{"compound": "trigonal intermetallic RuGa2Al6", "space_group": "P31m, no. 157", "system": "neutral missing aluminum atom (13-fold site), 27-atom cell, from the pure elements", "method": "PET-OMAD-S (machine-learned potential)", "energy of formation [eV]": 0.38}